Computed values

[r2SCAN] WMoSi3C5 (space group R3m), -4.5% biaxial strain in the (0001) plane, other dimensions held: mean distance to the nearest neighbour = 1.861 Å, shortest distance from Mo to its first shell of neighbours = 1.980 Å, longest distance from Mo to its first shell of neighbours = 2.075 Å
[PBEsol] La2Ni17 (space group R-3m), on the lattice of La2Fe17: mean distance to the nearest neighbour = 2.445 Å, mean distance from the Ni site to its first shell of neighbours = 2.502 Å
[r²SCAN+rVV10] triclinic Fe4PbAs10O22 (space group P-1), +1% (001) biaxial strain, out-of-plane dimension fixed (remark: not the ground state): mean distance to the nearest neighbour = 1.820 Å, shortest distance from Pb to its first shell of neighbours = 2.519 Å, longest distance from Pb to its first shell of neighbours = 2.940 Å
[PBEsol] monoclinic VSi4C4Sn (space group Cm), same cell size and shape as PbSi4C4Sn: mean distance to the nearest neighbour = 1.969 Å, mean distance from the V site to its 4 nearest neighbours = 2.353 Å